Computed values

DFT-LDA predicts that Li2LaYTe4 (space group P2/m) has a hole mass (harmonic mean over directions) of 0.511 m_e. DFT-LDA gives CoPt₃Al₄ (space group R3) (under 4.5 GPa) a density of states within about 0.2 eV of the Fermi level of 0.593 states/eV per atom. WC predicts that LaMo₂Si₂C (space group P4/mmm) has a density of states within about 0.2 eV of the Fermi level of 0.500 states/eV per atom. GGA-PBEsol gives MgCdGe₂P₄ (space group I4̄) a hole mass (harmonic mean over directions) of 0.247 m_e, a shear modulus (Hill average) of 33.44 GPa, a Young's modulus (Hill average) of 86.73 GPa, a highest zone-centre vibration of the computed cell of 379.6 cm⁻¹, an energy of mixing from MgGeP2 and CdGeP2 in the I-42d structure of -1.759 meV/atom and a Poisson's ratio (Hill average) of 0.297. GGA-PBEsol gives YCd2SbO6 (space group R3) a lowest optical phonon at the zone centre (negative if imaginary) of 86.54 cm⁻¹, a mean electronic relative permittivity of 4.667, a long-wavelength refractive index (mean over directions) of 2.160 and a birefringence (extraordinary less ordinary index) of -0.057. PET-OMat-S (machine-learned potential) gives Nb₅Hf (space group C2/m) (-0.5% [100] uniaxial strain) an energy relative to the unstrained cell of 0.125 meV/atom and a uniaxial stress, positive in tension of -0.422 GPa. GGA-PBEsol gives Cs₂Bi₂O₅ (space group P1) a static dielectric constant of 13.5. GGA-PBEsol predicts that YNbO₄ (space group I4₁/amd) ([100]–[001] shear strain: +4.5%) has a lowest optical phonon at the zone centre (negative if imaginary) of 81.29 cm⁻¹, a mean electronic relative permittivity of 4.085 and a long-wavelength refractive index (mean over directions) of 2.021.